WO3 in the amorphous state, reaction W-O + HCl → W-Cl + H-O of one molecule with one W-O bond, attack at the W of one WO6 unit, 1.93 Å bond taken as typical, leaving O shared by 2 W with a bridging angle of 109° / PBE0-D3(BJ) on r²SCAN+rVV10 geometries (remark: the same calculation in r2SCAN+rVV10 missed its lab check on reaction energies; a learned potential made the glass; its cells are open ones, with large voids; the search is unsure in glasses with a metal; the attacked bond doesn't fully break) / energy change on reaction, starting from the free gas and the gas-free glass (negative when favoured) 0.15 eV
reaction Al(acac)Cl* → Al(acac)* + Cl* on Al/Cu-terminated θ-CuAl2(101), acac: acetylacetonate / RPBE//rev-vdW-DF2 (remark: this method puts whole depositions too far uphill) / energy of reaction with all species adsorbed separately 0.46 eV
cubic boron nitride, Pd_i migration, path: the lowest for long-range travel, charge 0 / DFT (r2SCAN) (remark: a rival form or path lies close; not checked against measurements) / migration barrier at a hydrostatic volumetric strain of -1.5% 2.300 eV / migration barrier at a hydrostatic volumetric strain of +1.5% 2.348 eV / lowest migration barrier over all orientations under -2% biaxial strain in the (001) plane 2.806 eV / lowest migration barrier over all orientations under +2% biaxial strain in the (001) plane 2.536 eV / minimum hopping barrier among orientations at ε = -1% under uniaxial stress σ ∥ [110] 2.435 eV / minimum hopping barrier among orientations at ε = +1% under uniaxial stress σ ∥ [110] 2.427 eV
2H-MoTe2 (space group P63/mmc), interstitial Ni, in the growth that favours it most, with chemical potentials relative to the elements of -0.07 eV for Ni / r²SCAN+rVV10 with HSE06 band edges (remark: a lower state may be missing; not checked against measurements) / formation energy at the VBM for charge state +1 0.53 eV / formation energy at the VBM for charge state 0 0.84 eV / formation energy at the VBM for charge state -1 2.12 eV / formation energy at the VBM for charge state -2 3.69 eV / energy of defect formation with the Fermi level at the gap centre 0.84 eV